We ran PW6B95-D3(BJ)//ωB97X-D3(BJ) on the abstraction reaction Sn(CH$_3$)$_4$ + Cl → Sn(CH$_2$)(CH$_3$)$_3$ + HCl in the gas phase and found that its Δ$_r$H(298 K) is -1.5 kJ mol⁻¹.

When the reaction SiH$_3$N(CH$_3$)$_2$ + H$_2$O$_2$ → SiH$_2$(N(CH$_3$)$_2$)(OOH) + H$_2$ in the gas phase is calculated with r2SCAN-D4//ωB97X-D3(BJ), the Δ$_r$H(298 K) is -104.0 kJ mol⁻¹.

We ran ωB97M-V//ωB97X-D3(BJ) on the gas-phase proton-transfer reaction TiF$_4$ + CH$_3$CH$_2$OH → Ti(CH$_3$CH$_2$O)F$_3$ + HF (remark: this method missed its lab check on transition metals' reaction enthalpies) and found that its Δ$_r$H(298 K) is 19.8 kJ mol⁻¹, its free enthalpy of reaction Δ$_r$G at 100 °C and 1 bar is 19.0 kJ mol⁻¹, its free enthalpy of reaction Δ$_r$G at 200 °C and 1 bar is 19.8 kJ mol⁻¹, its free enthalpy of reaction Δ$_r$G at 300 °C and 1 bar is 20.5 kJ mol⁻¹ and its free enthalpy of reaction Δ$_r$G at 400 °C and 1 bar is 21.3 kJ mol⁻¹.

We ran PW6B95-D3(BJ)//ωB97X-D3(BJ) on the gas-phase proton-transfer reaction Hf(OH)$_2$F$_2$ + H$_2$O → Hf(OH)$_3$F + HF (remark: the same calculation in ωB97M-V missed its lab check on transition metals' reaction enthalpies) and found that its Δ$_r$H(298 K) is 50.6 kJ mol⁻¹.

We ran ωB97M-V//ωB97X-D3(BJ) on the gas-phase protolysis Al(C2H5)2(OH) + H2O → Al(C2H5)(OH)2 + C2H6 and found that its Δ$_r$H(298 K) is -149.4 kJ mol⁻¹, its free enthalpy of reaction Δ$_r$G at 100 °C and 1 bar is -147.6 kJ mol⁻¹, its free enthalpy of reaction Δ$_r$G at 200 °C and 1 bar is -147.6 kJ mol⁻¹, its free enthalpy of reaction Δ$_r$G at 300 °C and 1 bar is -147.5 kJ mol⁻¹ and its free enthalpy of reaction Δ$_r$G at 400 °C and 1 bar is -147.5 kJ mol⁻¹.

When the gas-phase ligand exchange Al(CH3)2Cl + Si(CH3)3(N(CH3)2) → Al(N(CH3)2)(CH3)2 + SiCl(CH3)3 is calculated with PW6B95-D3(BJ)//ωB97X-D3(BJ) (remark: not checked against measurements), the Δ$_r$H(298 K) is 16.5 kJ mol⁻¹.

We ran r2SCAN-D4//ωB97X-D3(BJ) on the gas-phase ligand exchange IrH3F3 + BH3 → IrH4F2 + BH2F (remark: not checked against measurements; a species has a lower, rearranged form; strong spin-orbit coupling is left out; a species is a high-lying quartet, not what would really form) and found that its Δ$_r$H(298 K) is -141.5 kJ mol⁻¹.

We ran ωB97M-V//ωB97X-D3(BJ) on the gas-phase oxidative addition Ir(EtCp)(CO) + CH3CH2I → Ir(C2H5)(EtCp)I(CO) (remark: this method missed its lab check on transition metals' reaction enthalpies; strong spin-orbit coupling is left out) and found that its Δ$_r$H(298 K) is -272.9 kJ mol⁻¹, its free enthalpy of reaction Δ$_r$G at 100 °C and 1 bar is -195.3 kJ mol⁻¹, its free enthalpy of reaction Δ$_r$G at 200 °C and 1 bar is -174.1 kJ mol⁻¹, its free enthalpy of reaction Δ$_r$G at 300 °C and 1 bar is -153.1 kJ mol⁻¹ and its free enthalpy of reaction Δ$_r$G at 400 °C and 1 bar is -132.1 kJ mol⁻¹.

We ran PBE0-D3(BJ)//ωB97X-D3(BJ) on the gas-phase ligand exchange AlH(CH3CH(CH3)O)(CH3) + BH3 → AlH2(CH3CH(CH3)O) + BH2CH3 (remark: not checked against measurements) and found that its Δ$_r$H(298 K) is -11.4 kJ mol⁻¹.

When the gas-phase ligand exchange SiBr4 + SiH(CH3)3 → SiHBr3 + SiBr(CH3)3 is calculated with r2SCAN-D4//ωB97X-D3(BJ) (remark: not checked against measurements), the Δ$_r$H(298 K) is -31.7 kJ mol⁻¹.

When the insertion RhCl3(g) + SiF2(g) → Rh(SiClF2)Cl2(g) is calculated with r2SCAN-D4//ωB97X-D3(BJ) (remark: the same calculation in ωB97M-V missed its lab check on transition metals' reaction enthalpies; a ground state's spin is unsure), the Δ$_r$H(298 K) is -337.0 kJ mol⁻¹.

When the gas-phase silylation Ti(CH3)Cl3 + Si2Cl6 → Ti(SiCl3)Cl3 + SiCl3CH3 is calculated with PBE0-D3(BJ)//ωB97X-D3(BJ) (remark: not checked against measurements), the Δ$_r$H(298 K) is -20.3 kJ mol⁻¹.

We ran PW6B95-D3(BJ)//ωB97X-D3(BJ) on the gas-phase proton-transfer reaction Al(C$_2$H$_5$)(OH)$_2$ + H$_2$O → Al(OH)$_3$ + C$_2$H$_6$ and found that its Δ$_r$H(298 K) is -141.2 kJ mol⁻¹.

We ran ωB97M-V//ωB97X-D3(BJ) on Rh(CH$_3$)$_2$Cl + Al(CH$_3$)$_3$ → Rh(CH$_3$)$_3$ + Al(CH$_3$)$_2$Cl (gas-phase ligand exchange) (remark: not checked against measurements) and found that its Δ$_r$H(298 K) is -87.9 kJ mol⁻¹, its free enthalpy of reaction Δ$_r$G at 100 °C and 1 bar is -85.0 kJ mol⁻¹, its free enthalpy of reaction Δ$_r$G at 200 °C and 1 bar is -84.6 kJ mol⁻¹, its free enthalpy of reaction Δ$_r$G at 300 °C and 1 bar is -84.1 kJ mol⁻¹ and its free enthalpy of reaction Δ$_r$G at 400 °C and 1 bar is -83.7 kJ mol⁻¹.

When the exchange reaction RhCl3(g) + SiH(CH3)3(g) → RhHCl2(g) + SiCl(CH3)3(g) is calculated with PBE0-D3(BJ)//ωB97X-D3(BJ) (remark: not checked against measurements; a ground state's spin is unsure), the Δ$_r$H(298 K) is -140.4 kJ mol⁻¹.

When the gas-phase abstraction Ti(CH3CH(CH3)O)4 + CH3 → Ti(CH3CH(CH3)O)3(CH3C(CH3)O) + CH4 is calculated with ωB97M-V//ωB97X-D3(BJ) (remark: this method missed its lab check on transition metals' reaction enthalpies), the Δ$_r$H(298 K) is -63.1 kJ mol⁻¹, the free enthalpy of reaction Δ$_r$G at 100 °C and 1 bar is -63.7 kJ mol⁻¹, the free enthalpy of reaction Δ$_r$G at 200 °C and 1 bar is -64.0 kJ mol⁻¹, the free enthalpy of reaction Δ$_r$G at 300 °C and 1 bar is -64.3 kJ mol⁻¹ and the free enthalpy of reaction Δ$_r$G at 400 °C and 1 bar is -64.6 kJ mol⁻¹.

When the gas-phase proton-transfer reaction W(CH$_3$O)$_2$Br$_3$ + CH$_3$OH → W(CH$_3$O)$_3$Br$_2$ + HBr is calculated with ωB97M-V//ωB97X-D3(BJ) (remark: this method missed its lab check on transition metals' reaction enthalpies; strong spin-orbit coupling is left out), the Δ$_r$H(298 K) is 9.9 kJ mol⁻¹, the free enthalpy of reaction Δ$_r$G at 100 °C and 1 bar is 16.3 kJ mol⁻¹, the free enthalpy of reaction Δ$_r$G at 200 °C and 1 bar is 18.0 kJ mol⁻¹, the free enthalpy of reaction Δ$_r$G at 300 °C and 1 bar is 19.5 kJ mol⁻¹ and the free enthalpy of reaction Δ$_r$G at 400 °C and 1 bar is 21.0 kJ mol⁻¹.

We ran CCSD(T)//ωB97X-D3(BJ) on the gas-phase ligand exchange TaH3I2 + SiH4 → TaH4I + SiH3I (remark: not checked against measurements) and found that its Δ$_r$H(298 K) is 132.0 kJ mol⁻¹.

When the gas-phase reaction CH3C(CH3)NCHCH2 → CH3C(CH2)NCHCH2 + H is calculated with ωB97M-V//PBE0-D3(BJ) (remark: not checked against measurements), the Δ$_r$H(298 K) is 358.9 kJ mol⁻¹.

When the vapor-phase reaction of the amidinate Ir(Me-amd)(CO)$_2$ with CH$_4$ yielding IrH(Me-amd)(CH$_3$)(CO)$_2$ (Me-amd: N,N'-dimethylacetamidinate) is calculated with ωB97M-V//ωB97X-D3(BJ) (remark: this method missed its lab check on transition metals' reaction enthalpies), the Δ$_r$H(298 K) is 36.4 kJ mol⁻¹, the free enthalpy of reaction Δ$_r$G at 100 °C and 1 bar is 89.4 kJ mol⁻¹, the free enthalpy of reaction Δ$_r$G at 200 °C and 1 bar is 103.5 kJ mol⁻¹, the free enthalpy of reaction Δ$_r$G at 300 °C and 1 bar is 117.5 kJ mol⁻¹ and the free enthalpy of reaction Δ$_r$G at 400 °C and 1 bar is 131.2 kJ mol⁻¹.

We ran PBE0-D3(BJ)//ωB97X-D3(BJ) on the gas-phase protolysis Mo((CH3)3CN)2(N(CH3)2)2 + CH3CH(CH3)OH → Mo(CH3CH(CH3)O)((CH3)3CN)2(N(CH3)2) + HN(CH3)2 (remark: the same calculation in ωB97M-V missed its lab check on transition metals' reaction enthalpies) and found that its Δ$_r$H(298 K) is -30.7 kJ mol⁻¹.

We ran PW6B95-D3(BJ)//ωB97X-D3(BJ) on the gas-phase ligand exchange Ti(CH3)3Cl + Al(CH3)3 → Ti(CH3)4 + Al(CH3)2Cl (remark: not checked against measurements) and found that its Δ$_r$H(298 K) is 32.3 kJ mol⁻¹.

When the gas-phase abstraction W((CH3)3CN)2(N(CH3)2)2 + OH → W(CH3C(CH2)(CH3)N)((CH3)3CN)(N(CH3)2)2 + H2O is calculated with ωB97M-V//ωB97X-D3(BJ) (remark: this method missed its lab check on transition metals' reaction enthalpies), the Δ$_r$H(298 K) is -59.2 kJ mol⁻¹, the free enthalpy of reaction Δ$_r$G at 100 °C and 1 bar is -67.5 kJ mol⁻¹, the free enthalpy of reaction Δ$_r$G at 200 °C and 1 bar is -70.0 kJ mol⁻¹, the free enthalpy of reaction Δ$_r$G at 300 °C and 1 bar is -72.5 kJ mol⁻¹ and the free enthalpy of reaction Δ$_r$G at 400 °C and 1 bar is -75.0 kJ mol⁻¹.

When the gas-phase insertion TaH3Cp2 + SiF2 → TaH2(SiHF2)Cp2 is calculated with PBE0-D3(BJ)//ωB97X-D3(BJ) (remark: the same calculation in ωB97M-V missed its lab check on transition metals' reaction enthalpies), the Δ$_r$H(298 K) is -216.7 kJ mol⁻¹.

When the gas-phase abstraction Al(CH$_3$CH(CH$_3$)O)(CH$_3$)$_2$ + Cl → Al(CH$_3$CH(CH$_2$)O)(CH$_3$)$_2$ + HCl is calculated with ωB97M-V//ωB97X-D3(BJ), the Δ$_r$H(298 K) is -2.4 kJ mol⁻¹, the free enthalpy of reaction Δ$_r$G at 100 °C and 1 bar is -10.9 kJ mol⁻¹, the free enthalpy of reaction Δ$_r$G at 200 °C and 1 bar is -13.6 kJ mol⁻¹, the free enthalpy of reaction Δ$_r$G at 300 °C and 1 bar is -16.4 kJ mol⁻¹ and the free enthalpy of reaction Δ$_r$G at 400 °C and 1 bar is -19.3 kJ mol⁻¹.

We ran PW6B95-D3(BJ)//ωB97X-D3(BJ) on the protolysis reaction ZrCl$_4$(g) + HN(CH$_3$)$_2$(g) → Zr(N(CH$_3$)$_2$)Cl$_3$(g) + HCl(g) (remark: the same calculation in ωB97M-V missed its lab check on transition metals' reaction enthalpies) and found that its Δ$_r$H(298 K) is 59.2 kJ mol⁻¹.

We ran PBE0-D3(BJ)//ωB97X-D3(BJ) on the gas-phase protolysis W(OH)Cl5 + H2O → W(OH)2Cl4 + HCl (remark: the same calculation in ωB97M-V missed its lab check on transition metals' reaction enthalpies) and found that its Δ$_r$H(298 K) is -19.2 kJ mol⁻¹.

When SiH$_2$I$_2$ + Al(C$_2$H$_5$)$_3$ → SiH$_2$ICH$_2$CH$_3$ + Al(C$_2$H$_5$)$_2$I (gas-phase ligand exchange) is calculated with ωB97M-V//ωB97X-D3(BJ) (remark: not checked against measurements), the Δ$_r$H(298 K) is -103.8 kJ mol⁻¹, the free enthalpy of reaction Δ$_r$G at 100 °C and 1 bar is -106.3 kJ mol⁻¹, the free enthalpy of reaction Δ$_r$G at 200 °C and 1 bar is -107.3 kJ mol⁻¹, the free enthalpy of reaction Δ$_r$G at 300 °C and 1 bar is -108.3 kJ mol⁻¹ and the free enthalpy of reaction Δ$_r$G at 400 °C and 1 bar is -109.3 kJ mol⁻¹.

We ran ωB97M-V//ωB97X-D3(BJ) on the gas-phase ligand exchange SiHCl3 + In(CH3)3 → SiCl3CH3 + InH(CH3)2 (remark: not checked against measurements) and found that its Δ$_r$H(298 K) is -45.2 kJ mol⁻¹, its free enthalpy of reaction Δ$_r$G at 100 °C and 1 bar is -40.2 kJ mol⁻¹, its free enthalpy of reaction Δ$_r$G at 200 °C and 1 bar is -39.5 kJ mol⁻¹, its free enthalpy of reaction Δ$_r$G at 300 °C and 1 bar is -39.0 kJ mol⁻¹ and its free enthalpy of reaction Δ$_r$G at 400 °C and 1 bar is -38.6 kJ mol⁻¹.

When the gas-phase ligand exchange Ti(CH3)Cl3 + Al(C2H5)3 → Ti(C2H5)(CH3)Cl2 + Al(C2H5)2Cl is calculated with r2SCAN-D4//ωB97X-D3(BJ) (remark: not checked against measurements), the Δ$_r$H(298 K) is -4.8 kJ mol⁻¹.

When the gas-phase proton-transfer reaction AlF$_3$ + HBr → AlBrF$_2$ + HF is calculated with PBE0-D3(BJ)//ωB97X-D3(BJ), the Δ$_r$H(298 K) is 19.3 kJ mol⁻¹.

When the gas-phase ligand exchange NbH3Cp2 + Al(CH3)3 → NbH3(CH3)Cp + Al(CH3)2Cp is calculated with PW6B95-D3(BJ)//ωB97X-D3(BJ) (remark: not checked against measurements), the Δ$_r$H(298 K) is 215.4 kJ mol⁻¹.